{"formula": "(1 1 0) BaScAuTe3 surface", "sg": "#63", "case": "film thickness 8.3 Å", "xc": "HSE06 hybrid DFT", "electron affinity [eV]": 3.09}
{"formula": "(0 0 1) ZnSb2 surface", "sg": "#14", "case": "film thickness 8.6 Å", "xc": "BEEF-vdW", "valence band maximum below the vacuum level [eV]": 4.70}